Relaxed structures from a DFT study of the reaction H2* → 2 H* on Al-terminated γ-TiAl(110) precovered with 13.9 N per nm²

They can include metastable forms and reference structures, such as a clean host or a free molecule. Learned potentials proposed many of the starting structures, and made any amorphous part.

A slab (Al48N19Ti36), relaxed in rev-vdW-DF2 with the first 48 atoms held:
103
Lattice="12.1905 0 0 -4.0635 11.2331 0 0 0 25" pbc="T T F"
Al 0 1.404 6
Al 4.064 1.404 6
Al 8.127 1.404 6
Al 0 4.212 6
Al 4.064 4.212 6
Al 8.127 4.212 6
Al 0 7.021 6
Al 4.064 7.021 6
Al 8.127 7.021 6
Al 0 9.829 6
Al 4.064 9.829 6
Al 8.127 9.829 6
Ti 2.032 0 7.404
Ti 6.095 0 7.404
Ti 10.159 0 7.404
Ti 2.032 2.808 7.404
Ti 6.095 2.808 7.404
Ti 10.159 2.808 7.404
Ti -2.032 5.617 7.404
Ti 2.032 5.617 7.404
Ti 6.095 5.617 7.404
Ti -2.032 8.425 7.404
Ti 2.032 8.425 7.404
Ti 6.095 8.425 7.404
Al 0 1.404 8.808
Al 4.064 1.404 8.808
Al 8.127 1.404 8.808
Al 0 4.212 8.808
Al 4.064 4.212 8.808
Al 8.127 4.212 8.808
Al 0 7.021 8.808
Al 4.064 7.021 8.808
Al 8.127 7.021 8.808
Al 0 9.829 8.808
Al 4.064 9.829 8.808
Al 8.127 9.829 8.808
Ti 2.032 0 10.212
Ti 6.095 0 10.212
Ti 10.159 0 10.212
Ti 2.032 2.808 10.212
Ti 6.095 2.808 10.212
Ti 10.159 2.808 10.212
Ti -2.032 5.617 10.212
Ti 2.032 5.617 10.212
Ti 6.095 5.617 10.212
Ti -2.032 8.425 10.212
Ti 2.032 8.425 10.212
Ti 6.095 8.425 10.212
Al 4.157 7.027 11.399
Al 8.115 7.082 11.447
Al 4.011 1.317 11.539
Al 4.092 3.999 11.516
Al 0.025 1.347 11.603
Al 0.06 6.958 11.604
Al 8.155 9.762 11.6
Al 0.011 9.862 11.613
Al -0.021 4.176 11.707
Al 8.132 4.35 11.683
N 2.086 7.118 11.719
Al 4.128 9.963 11.683
Al 8.043 1.501 11.771
N 2.024 4.096 11.785
Ti 2.584 5.606 13.015
Ti -1.766 8.209 13.042
Ti -2.152 11.109 12.992
Ti 5.883 8.164 13.102
Ti 10.111 3.111 13.202
Ti 5.585 5.33 13.175
Ti 6.314 11.161 13.253
Ti 2.392 2.735 13.412
N 4.154 6.89 13.372
Ti 2.723 8.303 13.391
N -0.688 9.744 13.414
N -0.333 6.845 13.457
N -0.559 4.118 13.556
N 7.561 1.849 13.67
Ti 5.29 2.176 13.743
N 8.825 4.596 13.862
Al 8.122 6.356 13.992
Ti 7.153 0.022 14.082
N 10.526 1.545 14.406
N 6.426 6.664 14.406
N 6.615 9.569 14.388
Al 0.257 1.382 14.523
N 5.832 3.913 14.515
Ti -1.506 5.762 14.508
Al 8.47 9.348 14.461
N 5.32 0.37 14.58
N 9.369 7.54 14.598
Al 7.604 3.456 14.779
N 2.106 4.993 14.773
Al 0.556 9.852 14.761
N 3.605 2.583 14.969
Al 0.921 6.672 15.014
N 1.641 8.38 14.95
Al 0.515 4.028 15.171
Al 3.407 0.798 15.31
Al 3.972 4.369 15.272
Al 5.018 9.434 15.415
Al 4.869 6.857 15.467
Al 9.007 1.531 15.566
N 4.253 11.062 15.568
N -0.337 5.565 15.905
